Simulation summary

We ran PBEsol on HSE06 geometries on the F_{O}-La_{Hf} associate in HfO2 (Pca21) (charge -1, spin 1/2, on the O site with 3 Hf at a mean 2.10 Å, about C1 symmetry, nucleus: Hf with 7 O at 2.05 to 2.25 Å, 3.14 Å from the atom with the most spin) (remark: hardly checked against measurements for such a metal; this charge is never the stable one; the electron may be partly the host's own; the orbital term is left out, and may be large; the isotropic part lacks core polarization) and found that its isotropic component of the ¹⁷⁷Hf hyperfine tensor is 6.61 MHz and its ¹⁷⁷Hf anisotropic hyperfine parameter b (A∥ = a + 2b) is 8.41 MHz.